Simulation summary

CHGNet 0.3.0 (machine-learned potential) predicts that Ti₃CN₂ [P-3m1] (under biaxial strain of +1% in the (0001) plane) (remark: without LO-TO splitting) has a highest phonon wavenumber at q = 0 (without LO–TO splitting) of 562 cm⁻¹.

MEAM (force field) predicts that Mn₂Fe₃ [Fmmm] (remark: without LO-TO splitting) has a highest phonon wavenumber at q = 0 (without LO–TO splitting) of 263 cm⁻¹.

DFT (PBEsol) predicts that defect stannite zinc gallium sulfide (remark: without LO-TO splitting) has a highest phonon wavenumber at q = 0 (without LO–TO splitting) of 361 cm⁻¹.

DFT (PBEsol) gives InAlSb₂ [P3m1] (remark: without LO-TO splitting) a highest phonon wavenumber at q = 0 (without LO–TO splitting) of 305 cm⁻¹.

SevenNet-0 (machine-learned potential) gives YbPbTe2 [R-3m] (remark: without LO-TO splitting) a highest phonon wavenumber at q = 0 (without LO–TO splitting) of 110 cm⁻¹.

MACE-MPA-0+D3(BJ) (machine-learned potential) gives SnSiO₄ [P-3m1] (remark: without LO-TO splitting) a highest phonon wavenumber at q = 0 (without LO–TO splitting) of 1099 cm⁻¹.

MACE-MPA-0 (machine-learned potential) gives Mg₂CdZnO₄ [P4/mmm] (biaxially strained by +2% in the (110) plane, cell otherwise fixed) (remark: without LO-TO splitting) a highest phonon wavenumber at q = 0 (without LO–TO splitting) of 501 cm⁻¹.

DFT (PBEsol) gives HfTiC2 [P4/mmm] (remark: without LO-TO splitting) a highest phonon wavenumber at q = 0 (without LO–TO splitting) of 650 cm⁻¹.

SevenNet-0 (machine-learned potential) gives Tl₂LiFeF₆ [P-3m1] (remark: without LO-TO splitting) a highest phonon wavenumber at q = 0 (without LO–TO splitting) of 539 cm⁻¹.

r2SCAN meta-GGA gives Al2PAs [P3m1] (remark: without LO-TO splitting) a highest phonon wavenumber at q = 0 (without LO–TO splitting) of 469 cm⁻¹.

r2SCAN meta-GGA predicts that NaGaSe₂ [I4/mcm] (remark: without LO-TO splitting) has a highest phonon wavenumber at q = 0 (without LO–TO splitting) of 290 cm⁻¹.

DFT (PBEsol) predicts that Cs₄HfGeCl₁₂ [R-3m] (remark: without LO-TO splitting) has a highest phonon wavenumber at q = 0 (without LO–TO splitting) of 322 cm⁻¹.

PET-OMat-S (machine-learned potential) gives CdHg₄ZnSe₆ [Cm] (remark: without LO-TO splitting) a highest phonon wavenumber at q = 0 (without LO–TO splitting) of 181 cm⁻¹.

PBE+D3(BJ) predicts that ZrRe₂O₈ [P-3m1] (remark: without LO-TO splitting) has a highest phonon wavenumber at q = 0 (without LO–TO splitting) of 964 cm⁻¹.

PET-OMat-S (machine-learned potential) gives TiMnB [Fmmm] (remark: without LO-TO splitting) a highest phonon wavenumber at q = 0 (without LO–TO splitting) of 661 cm⁻¹.

DFT (PBEsol) gives CdZnS₂ [P3m1] (under biaxial strain of -1% in the (11-20) plane) (remark: without LO-TO splitting) a highest phonon wavenumber at q = 0 (without LO–TO splitting) of 331 cm⁻¹.

DFT (PBEsol) gives CaZn₂P₂ [P-3m1] (under biaxial strain of -3% in the (10-10) plane) (remark: without LO-TO splitting) a highest phonon wavenumber at q = 0 (without LO–TO splitting) of 321 cm⁻¹.

revPBE predicts that alpha-titanium [P6₃/mmc] (+1.8% [0001]/[1-100] shear strain) (remark: doubtful: differences from other cells or methods may come from unequal k-meshes, smearings or other settings; without LO-TO splitting) has a highest phonon wavenumber at q = 0 (without LO–TO splitting) of 177 cm⁻¹.

PET-MAD-S 1.6 (machine-learned potential) gives ZrWTe8 [P422] (remark: without LO-TO splitting) a highest phonon wavenumber at q = 0 (without LO–TO splitting) of 192 cm⁻¹.

r2SCAN meta-GGA predicts that cubic tungstic oxide (-3% axial strain in the [110] direction) (remark: without LO-TO splitting) has a highest phonon wavenumber at q = 0 (without LO–TO splitting) of 642 cm⁻¹.

DFT (PBEsol) predicts that platinum monogermanide (PtGe) [F-43m] (remark: without LO-TO splitting) has a highest phonon wavenumber at q = 0 (without LO–TO splitting) of 235 cm⁻¹.

PET-OMat-S (machine-learned potential) gives IrRh₄Al₅ [P4/m] (remark: without LO-TO splitting) a highest phonon wavenumber at q = 0 (without LO–TO splitting) of 366 cm⁻¹.

PET-OMat-S (machine-learned potential) gives Sr2MnReBi4 [I-4m2] (remark: without LO-TO splitting) a highest phonon wavenumber at q = 0 (without LO–TO splitting) of 181 cm⁻¹.

EAM (force field) predicts that TiAgAl₂ [P4/mmm] (remark: doubtful: it relaxed to a cell whose proportions differ from the given one's by over 8%; without LO-TO splitting) has a highest phonon wavenumber at q = 0 (without LO–TO splitting) of 273 cm⁻¹.